CuAg2InTiSe4 (P-42m) was studied in rMS-RPBEl (remark: doubtful: the cell and its end members may not have kept one structure), where its alloy formation enthalpy from the P-43m parent compounds Ag3InTiSe4 and Cu3InTiSe4 equals -18.98 meV/atom.
The (11-20) facet of Sr2NiCu3Si2 (P3m1) (4.1 Å thick layer) was studied in HSE03, where its electron work function equals 3.21 eV.
A gold dopant on a rhodium site (Au_Rh) (next to 5 Rh and 7 Ru) in Ru5Rh7 (P2/m) (substituted fraction x = 1/14) was studied in HSE06, where its electronic density of states near the Fermi level (within about 0.4 eV) equals 0.739 states/eV per atom.
Within HISS, RbHgGaF6 (P312) is found to have a calculated width of the largest electronic gap close to EF of 6.164 eV and a calculated highest occupied to lowest unoccupied eigenvalue gap of 6.164 eV.
Within r2SCAN, the (10-10) facet of ScAuSn (P63mc) (7.8 Å thick layer) is found to have a mean nearest-neighbour distance of 2.766 Å, a geometric slab thickness excluding atomic radii of 6.760 Å and a shortest nearest-neighbor distance of 2.708 Å.
Mg2Sn2GeO8 (C2) was studied in WC, where its enthalpy of formation equals -2.06 eV atom⁻¹.
A neutral hafnium vacancy (V_Hf) (site 2 of 2) in Pb3Hf2SnO9 (P3m1) (supercell size: 30 atoms, reference: pure elements) was studied in SCAN+rVV10 (remark: doubtful: it includes the strain energy of another functional's geometry), where its formation enthalpy equals 16.95 eV.
The (001) facet of YRuSn2 (Cmcm) (3.7 Å thick layer) was studied in PBEsol+DMFT, where its calculated band gap equals 0.00 eV.
Within PBEsol, the (100) facet of SrAu2ZnSn (I-4m2) (4.4 Å thick layer) is found to have an E_surf of 0.86 J/m².
Within HSE06, the (010) facet of Sr3Cd2P4 (C2/m) (4.3 Å thick layer) is found to have a calculated minimum vertical band gap of 0.851 eV.
Within PBEsol, RbLiMoO4 (P63) is found to have a volume of 17.9 Å3/atom.
Within r2SCAN, the (110) facet of FePt5Zn4 (P4/mmm) (4.0 Å thick layer) is found to have an electron work function of 4.92 eV.
A neutral selenium vacancy (Vac_Se) (site 3 of 4) in a sheet of WV3Se8 (supercell size: 36 atoms, reference: pure elements) was studied in PBEsol, where its formation enthalpy equals 2.43 eV.
Within PBEsol, a ruthenium dopant on a cobalt site (Ru_Co) (next to 10 Co and 2 Cu) in Co6Cu (C2/m) (substituted fraction x = 1/30) is found to have a ΔE_sub of 0.70 eV.
InGa2Al3P6 (P-4m2) was studied in HSE06, where its calculated width of the largest electronic gap close to EF equals 2.248 eV and its calculated highest occupied to lowest unoccupied eigenvalue gap equals 2.248 eV.
A neutral sulfur self-interstitial (S_i) in HfZrCS (R3m) (supercell size: 28 atoms, reference: pure elements) was studied in r2SCAN, where its formation enthalpy equals 5.82 eV.